With HSE06, we obtain for the Nb_Zr–V_O complex in monoclinic zirconium(IV) oxide [P21/c] (charge -1, spin 1, on the O site with 4 Zr at a mean 2.21 Å, about C1 symmetry, nucleus: Nb with 6 O at 2.12 to 2.27 Å, part of the defect and with the most spin) (remark: transition-metal guests' couplings missed their lab check; much of the isotropic part may be the PAW potential's error; the PAW potential put a test molecule's isotropic part far off; the orbital term is left out, and may be large) a smallest-magnitude principal value of the ⁹³Nb hyperfine tensor of -131 MHz, an intermediate-magnitude principal value of the ⁹³Nb hyperfine tensor of -184 MHz, a largest-magnitude ⁹³Nb A-tensor eigenvalue of -223 MHz and a core-polarisation contribution to A_iso(⁹³Nb) of -39.3 MHz.
With PBEsol on r2SCAN geometries, we obtain for vacancy-mediated migration of Au in Mo3Al [Pm-3n] (on Mo's site, paired with a vacancy of Mo, rich limits set by the pure elements or spontaneous vacancies, ignoring other compounds) (remark: the same calculation in r2SCAN missed its lab check; an upper bound; diffusion in real samples may be far faster) a Q with thermal equilibrium vacancies (Mo-rich limit) of 5.59 eV and a Q with thermal equilibrium vacancies (Al-rich limit) of 5.28 eV.
Calculations on SiCl4* dissociation to SiCl3* + Cl* on the (10-12) face of Si-terminated TaSi2 carrying 3.9 N(CH3)2 per nm² (1.53 nm² cell) with harmonic transition-state theory on RPBE//rev-vdW-DF2 (remark: the barrier may be too low, as DFT didn't follow the whole path; may be too fast, as any rise to the separated fragments isn't counted; the reactant is unbound in this method, so this means little) yield a base-10 logarithm of the forward reaction rate constant in s⁻¹ at 200 °C of -6.3, a base-10 logarithm of the forward reaction rate constant in s⁻¹ at 300 °C of -2.9 and a base-10 logarithm of the forward reaction rate constant in s⁻¹ at 400 °C of -0.5.
Calculations on the etch step (*Ge)3GeBr + H2O(g) → (*Ge)2GeBr(OH) + *GeH (H2O breaking the Ge-Ge back bond) on (111) surface of germanium with one Br atop every top-layer Ge atom (1.25 nm² cell) with HSE06-D3(BJ)//r2SCAN+rVV10 with a ωB97M-V cluster correction (remark: r2SCAN+rVV10 missed its lab check on barriers) yield a reaction barrier with respect to the adsorbed reactant of 2.88 eV, a TS energy relative to separated reactants of 2.75 eV, a barrier height for the reverse reaction of 1.36 eV and an overall energy barrier (largest energy rise from any state to any later state) of 2.88 eV.
With r2SCAN ΔSCF on r2SCAN+rVV10 geometries, we obtain for a surface O atom (bonded to 2 La, and to Ta of the adsorbate; 0.1 Å above the adsorbate-free surface's top heavy atom) beside the adsorbed product of the step O-H* + Ta(NMe2)5 → O-Ta(NMe2)4* + HNMe2 on hydroxylated hexagonal La2O3(0001), with 10.0 OH per nm² (coverage 0.83 per nm²) (remark: its lab check passed, but had no case like this; one of several forms of this termination; the surface is metastable, as it has a lower form; the substrate's O line converged slowly; the product may have lower forms; a little less sure, as it converged slowly) a ΔBE(O 1s) vs. the substrate peak of 0.76 eV and a final-state relaxation term in BE(O 1s) − BE(substrate O 1s) of 0.13 eV.
Calculations on an O atom (bonded to 2 In and 1 Ga; 3.67 Å from the defect) at an O vacancy (charge 0; the missing O was bonded to 2 In and 1 Ga; nearest metals In at 1.5 Å, In at 1.8 Å, Ga at 2.2 Å, In at 3.6 Å and Ga at 3.7 Å) in amorphous phase of In-Ga-Zn-O with 3:2:1 cation stoichiometry with r2SCAN (remark: such values missed their lab check; a learned potential made the glass; the structure isn't a minimum in HSE06; the sign means little, as η is near 1) yield a ¹⁷O QCC (C_Q) of -3.23 MHz and an EFG asymmetry parameter η of 0.99.
Calculations on an O atom (bonded to 2 In and 2 Zn; 3.66 Å from the defect) at an O vacancy with one H 2.3 Å away (charge -1; as H on metal; the missing O was bonded to 1 In and 3 Zn; the metals nearest to the vacant site are In at 1.9 Å, Zn at 2.0 Å, Zn at 2.2 Å, Zn at 2.2 Å and In at 3.0 Å) in amorphous In-Zn-O with In:Zn = 1:1 with HSE06 on r2SCAN geometries (remark: such values missed their lab check; a learned potential made the glass; it may ionize in a larger cell; metals trap two of the electrons, and in HSE06 such forms are almost never as stable as charge +1) yield a ¹⁷O QCC (C_Q) of 2.39 MHz.
With rev-vdW-DF2//r2SCAN+rVV10, we obtain for the clean Ru(0001) surface after uptake of 5.3 I atoms/nm² (0.76 nm² cell) (remark: r2SCAN+rVV10 missed its lab check on level shifts) a work function Φ of 4.21 eV and a shift in work function (ΔΦ) caused by the surface modification of -1.02 eV.
Calculations on an O atom (bonded to 2 Ga and 1 Zn at 1.83 to 1.96 Å) in amorphous Ga-Zn-O with Ga:Zn = 1:5 (defect-free, quenched sample 4) with r2SCAN with semicore states (remark: such values missed their lab check; a learned potential made the glass) yield a ¹⁷O QCC (C_Q) of 4.94 MHz.
With r2SCAN molecular dynamics, we obtain for one impact of a neutral 35 eV Ar atom on amorphous SiO2 with fluorine, reconstructed (incident along the normal, aimed at a point 0.1 Å from the highest Si atom, on a line that passes 0.89 Å from F 0.8 Å above the top and 0.10 Å from Si 0.4 Å below the top, slab at 0 K, depths below the host's highest atom, negative above it) (remark: one trajectory, not a mean; a learned potential made the glass) a potential energy gain after 34.9 fs of 13.69 eV, a potential energy gain after 51.2 fs of 13.84 eV, a potential energy gain after 65.7 fs of 14.56 eV, a potential energy gain after 80.3 fs of 16.26 eV, a potential energy gain after 122.1 fs of 20.61 eV and a potential energy gain after 204 fs of 16.44 eV.
Calculations on gaseous Nb(OOH)Br4 with ωB97X-D3(BJ) yield a magnitude of the dipole moment of 2.48 D.
Calculations on the reactant complex of the gas-phase ligand exchange MoH2(EtCp)2 + Al(CH3)3 → MoH(EtCp)2(CH3) + AlH(CH3)2 (singlet) with ωB97X-D3(BJ) yield a S_rel (298 K, 1 bar, separated reactants as zero) of -193.9 J/(mol K), a length of the additional Mo-Al bond between the two reactants of 3.18 angstrom, a Mayer bond order of the additional Mo–Al bond between the two reactants of 0.22 and a sum of Hirshfeld charges on the atoms of the first reactant of 0.35 e.